Hg3NbF6 in P-31m, No. 162 by r2SCAN+rVV10 => Im ε_inter at ħω = 3 eV 0.32, Im ε_inter at ħω = 5 eV 0.53
C2H10Br2N4OS2 in P2/c by r2SCAN + SOC => VB spin splitting 0.00 meV, VB spin-splitting coefficient α 0.00 eV Å, spin-orbit-induced spin splitting in the conduction band 0.00 meV, linear spin-splitting coefficient of the conduction band 0.00 eV Å
CaZn2 in Imma by r²SCAN => Zn 3d electron count per atom (filled states) 10, occupied Zn 3d band center relative to the Fermi level -7.33 eV
Pt3In2Ga2 in C2/m, No. 12 by r²SCAN => Im ε_inter at ħω = 0.5 eV 73, Im ε_inter at ħω = 0.75 eV 36, Im ε_inter at ħω = 1 eV 29, Im ε_inter at ħω = 1.25 eV 24, Im ε_inter at ħω = 1.5 eV 20, Im ε_inter at ħω = 2 eV 10
Sr2AlGeP in P2_1/m, No. 11 by r2SCAN+rVV10 shifted to the HSE06 gap => RI at 589 nm (along b) 3.23, refractive index at 589 nm nearly normal to the ab plane 3.40, 589 nm refractive index along an indicatrix axis inclined at 7° to a 3.85
NaBa4Ge3S10Cl in P6_3, No. 173 by r2SCAN+rVV10 => energy offset between the first and second valence bands 0.00 eV
K2PtH6 (potassium hexahydridoplatinate(IV)) in Fm-3m, No. 225 by r2SCAN + SOC => VB spin splitting 0.00 meV, VB spin-splitting coefficient α 0.00 eV Å, spin-orbit-induced spin splitting in the conduction band 0.00 meV, linear spin-splitting coefficient of the conduction band 0.00 eV Å
C13H12ClNO3S in P-1 by r2SCAN+rVV10 => energy offset between the first and second valence bands 0.05 eV
La2Co5Ni5 in Pmmm, No. 47 by r²SCAN => volume per atom 14 Å^3/atom
Sr2La2CoFeO8 in Pm by r2SCAN+U => Vzz(Co) 11.4 ×10²¹ V/m², (Vxx − Vyy)/Vzz at the Co site 0.44, Co NQCC (absolute value) 115 MHz, highest Co NQR frequency 24.3 MHz, Vzz(Fe) 4.61 ×10²¹ V/m², (Vxx − Vyy)/Vzz at the Fe site 0.05
Sr2PtAu in Amm2, No. 38 by r²SCAN => ħω_p 4.11 eV, RMS Fermi velocity 6.69 ×10⁵ m/s, ρλ 20.9 ×10⁻¹⁶ Ω m², ωp,min 3.20 eV, ħω_p (max) 4.92 eV, ρλ product along the best axis 15.5 ×10⁻¹⁶ Ω m²
IrCu4Zn in Cmmm, No. 65 by r²SCAN (remark: metallic, and in good metals electrons carry most of the heat) => K/G 3.07, speed of longitudinal sound waves 4.77 km/s, transverse speed of sound 2.27 km/s, average elastic wave velocity vm 2.56 km/s, Debye temperature 330 K, κ_min 0.97 W/(m K)
Ca(HF2)F in Cmce, No. 64 by r²SCAN => Vzz(Ca) -3.01 ×10²¹ V/m², (Vxx − Vyy)/Vzz at the Ca site 0.86, Ca NQCC (absolute value) 2.97 MHz, highest Ca NQR frequency 0.586 MHz, Vzz(H) 0.88 ×10²¹ V/m², (Vxx − Vyy)/Vzz at the H site 0.11
Ca2NAt in R-3m by r²SCAN => calculated direct band gap 2.31 eV, calculated Eg (with SOC) 1.40 eV, calculated minimum direct band gap with spin-orbit coupling 1.40 eV
Mg8Au2Ga in Immm, No. 71 by r²SCAN => CIELAB lightness L* 88, CIELAB red-green coordinate a* -2, b* coordinate in CIELAB colour space -2, C* 2
Ni5PtZn2 in Cmmm by r²SCAN => elastic stiffness C11 250 GPa, elastic stiffness C12 171 GPa, elastic stiffness C13 174 GPa, elastic stiffness C22 256 GPa, elastic stiffness C23 167 GPa, elastic stiffness C33 243 GPa
Sc8CTe4Se3 in R-3m, No. 166 by r²SCAN => Sc 3d PDOS at EF (states/eV/Sc atom) 0.70, C 2p PDOS at EF (states/eV/C atom) 0.026, Te 5s PDOS at EF (states/eV/Te atom) 0.002, Te 5p PDOS at EF (states/eV/Te atom) 0.068, Se 4p PDOS at EF (states/eV/Se atom) 0.031
TlV3O6(SeO3)2 in P6_3, No. 173 by r²SCAN => mn* parallel to the (001) plane 8.9 m₀, electron effective mass along [001] 24 m₀
HfNiSi in Pnma, No. 62 by r²SCAN => CIELAB lightness L* 76, CIELAB red-green coordinate a* 1, b* coordinate in CIELAB colour space 4, C* 5
CsCu3TiSe4 in P21/m by r2SCAN+rVV10 => hole effective mass along b 0.52 m₀, mh* (2° from a) 0.77 m₀, effective mass of holes at 2° to the ab-plane normal 10 m₀
MnPt5Bi in P4/mmm, No. 123 by r²SCAN => Mn 3d PDOS at EF (states/eV/Mn atom) 0.16, Pt 5d PDOS at EF (states/eV/Pt atom) 0.45, Bi 6s PDOS at EF (states/eV/Bi atom) 0.052, Bi 6p PDOS at EF (states/eV/Bi atom) 0.29
Y2Ir3PtAl4 in P-4m2 by r²SCAN => reflectance at a wavelength of 450 nm 56 %, reflectance at a wavelength of 550 nm 50 %, reflectance at a wavelength of 633 nm 52 %, reflectance at a wavelength of 650 nm 52 %
TlSbO4 in Cmmm, No. 65 by r²SCAN => conduction-band density-of-states effective mass 0.16 m₀, effective conduction band density of states (300 K) 1.7e+18 cm⁻³, energy offset of the second conduction band from the first 4.83 eV, effective mass of a hole (m*h) 2.3 m₀, hole DOS mass mdh 5.1 m₀, 300 K effective density of valence-band states NV 2.9e+20 cm⁻³
Sr2Sn(OH)8 in P2_1/c, No. 14 by HSE06 => calculated VBM–CBM gap 5.7 eV